Calculated properties

Crystal & Symmetry & Case & Method & Remark & Result \\
\hline
Ag3GeTe4 & Pmn21 & - & SevenNet-l3i5 (machine-learned potential) & - & formation enthalpy -0.09 eV/atom \\
tetragonal BaSrCaFeO₆ & P4/nmm, No. 129 & - & PBEsol & - & formation enthalpy -2.23 eV/atom \\
trigonal Cs₃RbLi₂BiAs & P3m1, No. 156 & - & HSE06 & doubtful: it relaxed to a cell whose proportions differ from the given one's by over 8% & calculated energy band gap 0.19 eV \\
tetragonal Hg₂MgTe₃ & I4/mmm, No. 139 & - & HSE06 & - & atomic volume 27.7 Å³ per atom \\
tetragonal AgCuCdSiSe₄ & I4̄, No. 82 & - & WC & - & formation enthalpy -0.33 eV/atom \\
orthorhombic Cu₃W₁₃ & Amm2, No. 38 & - & HISS & - & calculated energy band gap 0.00 eV \\
monoclinic BaNb₃O₈ & P2₁/m, No. 11 & - & PBEsol & - & average Nb-site bond length (first coordination sphere) 1.862 Å \\
trigonal Co₂NiAl₃ & P3m1, No. 156 & - & SevenNet-0 (machine-learned potential) & without LO-TO splitting & top zone-centre optical mode 342 cm-1 \\
tetragonal Pd₂AuTl & P4₂/mmc, No. 131 & under 6 GPa pressure & PBEsol & - & DOS within ~0.4 eV of E_F 0.351 states/eV per atom \\
trigonal ZrSn₂S₆ & P3̄1m, No. 162 & - & vdW-DF & - & harmonic mean of the directional hole effective masses 0.710 mₑ \\
Sr2SnH8 & C2/m & - & HSE06 & - & electron effective mass 0.85 mₑ \\
tetragonal MnPd₈ & I4/mmm, No. 139 & (001)-layered antiferromagnetic order & PBEsol & doubtful & energy relative to the FM-initialized state -37.99 meV per Mn atom \\
hexagonal CsIF₂ & P6₃/mmc, No. 194 & - & BLYP & - & bulk modulus K 13 GPa \\
tetragonal Ni₃P₂ & P4̄m2, No. 115 & - & vdW-DF-cx & - & DOS within ~0.2 eV of E_F 0.743 states/eV per atom \\
tetragonal WRh₃ & I4/mmm, No. 139 & - & vdW-DF-cx & - & DOS within ~0.2 eV of E_F 0.711 states/eV per atom; energy per atom referenced to the P63/mmc structure 47.83 meV atom⁻¹ \\
monoclinic ordered CdSnS₁.₅Te₀.₅ & Cm, No. 8 & - & SevenNet-0 (machine-learned potential) & - & atomic volume 26.5 Å³ per atom \\